Computed values

r2SCAN+rVV10 on rescaled r2SCAN geometries predicts that the V_Mo–F complex in MoN (molybdenum nitride) (Pnma) (V_Mo-trapped F, 2 Mo/3 N coordination, host N relaxed away from lattice sites, V_Mo formation counted, F delivered by HF with H2 evolved, pure Mo reference) (remark: not checked against measurements; the defect's cell may have distorted, which slightly raises its energy) has an energy of solution ΔE_sol (ZPE not included) of 3.37 eV and a solution energy with zero-point vibrational energy (ZPVE) evaluated at the r2SCAN level of 3.33 eV.
ωB97M-V/SMD//B3LYP-D4 predicts that the aqueous cleavage of the Si-Si bond of SiF3-Si(SiH3)2GeH3 (a cluster model of SiGe) by F⁻ (3 further explicit waters, etchant at 1 mol/L, an alternative to the lowest path found, associative path) (remark: this method missed its lab check; rough, as a constrained structure stands in for a saddle) has a free energy of activation ΔG_act (25 °C, max. rise from reactants or any prior minimum) of 45.8 kJ/mol.
r2SCAN gives the V_Co–Br complex in Co-Al compound CoAl (Pm-3m) (8 Al and 6 Co around Br, counting Co vacancy formation relative to pure Co, Br supplied by HBr with loss of H2) (remark: not checked against measurements; run without spin, though r2SCAN would give the crystal moments) an energy of solution ΔE_sol (ZPE not included) of 6.70 eV and a heat of solution with zero-point correction of 6.70 eV.
HSE06 predicts that Ge on Al's site next to a vacancy of Al in wurtzite AlN (P63mc) (charge -1, spin 1/2, about Cs symmetry, nucleus: N with 4 Al at 1.89 to 1.91 Å, 2.87 Å from the atom with the most spin) has a ¹⁴N principal hyperfine coupling constant (smallest in magnitude) of 2.03 MHz, a ¹⁴N principal hyperfine coupling constant (middle by magnitude) of 2.07 MHz, a principal ¹⁴N hyperfine coupling constant of largest magnitude of 8.40 MHz and a core spin-polarisation contribution to the ¹⁴N Fermi contact term of -1.92 MHz.
PBEsol ΔSCF on r2SCAN+rVV10 geometries gives a C atom (bonded to 3 H and N; 1.7 Å above the adsorbate-free surface's top heavy atom) of intact adsorbed HfCp(NMe2)3 on fluorinated monoclinic HfO2(-111), with 18.3 F per nm² (coverage 0.76 per nm²) (remark: not checked against measurements; the surface is metastable, as it has a lower form; a bond of the surface opens) a C 1s BE shift with respect to C attached to 3 H and one N in the free CpHf(NMe2)3 molecule of 0.63 eV.
r2SCAN+rVV10//rev-vdW-DF2 gives H adatom on Ir(211) precovered with 9.1 O atoms per nm² (A = 1.09 nm²) (remark: the same calculation in rev-vdW-DF2 missed its lab check on clean surfaces; the layer rearranges into a lower form than its reference; the search may have missed a lower arrangement of the layer) a ΔE_form, H2(g) reference of -0.62 eV and an adsorption energy penalty vs. the clean surface (positive = weaker binding) of 0.30 eV.
rev-vdW-DF2 gives Al–acac bond scission in Al(acac)(CH3)* yielding Al(CH3)* + acac* on Mo(111) (acac: acetylacetonate) (remark: this method puts whole depositions too far uphill) a ΔE_rxn (species adsorbed separately) of 0.24 eV.
HSE06 predicts that V_O defect in the interface region of a-La2O3 on a-HfO2 (mixed Hf/La coordination (1 Hf, 3 La), 0.5 Å inside a-La2O3 from interface 1) (remark: one site in one model; the glass itself may hold the carrier; this method missed its lab check) has a -1/-2 trap level above the valence band edge of amorphous HfO2 of 5.24 eV and a (-1/-2) charge transition level below the CBM of amorphous HfO2 of 0.31 eV.